First-principles data

Crystal & Symmetry & Case & Theory & Remark & Result & measured \\
\hline
OPb & Pmn2$_1$ & -0.75% (010) biaxial strain & rev-vdW-DF2 & - & energy relative to the unstrained cell 0.687 meV/atom; mean in-plane stress, positive in tension -0.566 GPa & - \\
NiRuSi$_4$ & R$\bar{3}$m & under 5 GPa & DFT-PBEsol & - & calculated band gap 0.00 eV & - \\
AlInSe$_2$Te & R3m & - & vdW-DF-C09 & - & formation energy -0.54 eV/atom & - \\
HfN$_5$Nb$_2$Ti$_2$ & R3m & +2% uniaxial deformation along [0001] & DFT-PBE & - & density of states within about 0.2 eV of the Fermi level 0.395 states/eV per atom; energy relative to the unstrained cell 4.516 meV/atom; uniaxial stress, positive in tension 6.861 GPa & - \\
CoFe & Pm-3m & +1% uniaxial strain along [111] & RPBE & doubtful & mean Fermi velocity 3.832 10⁵ m/s & - \\
O$_3$ScY & R3c & - & DFT-HSE06 & - & calculated smallest direct gap 6.258 eV & - \\
MoRu$_4$ & P$\bar{6}$m2 & +2% (0001) biaxial strain & PET-OMat-S (machine-learned potential) & - & volume 14.5 Å³/atom & - \\
Mn3B & Cmcm & - & LDA (VWN) & doubtful & density of states within about 0.2 eV of the Fermi level 1.132 states/eV per atom & - \\
ZrMoN2 & P-6 & - & PET-OMat-S (machine-learned potential) & - & bulk modulus 262 GPa & - \\
Hf$_2$V & P$\bar{6}$m2 & - & SevenNet-0 (machine-learned potential) & without LO-TO splitting & highest zone-center phonon 130 cm-1 & - \\
Co6TiSiGe5 & P6mm & - & DFT-PBEsol & - & magnetic moment 0.02 μB/atom & - \\
NdNi9In2 & P4/mbm & - & DFT-PBE & - & lattice constant a 8.265 Å; lattice constant c 4.867 Å & a = 8.262, c = 4.847 Å (YNi9In2 type) \\